1. K2AgCoH6 [P-3m1], neutral K vacancy (V_K), 30-atom supercell, referenced to the pure elements: r2SCAN+rVV10 (remark: doubtful: it includes the strain energy of another functional's geometry) defect formation energy 3.21 eV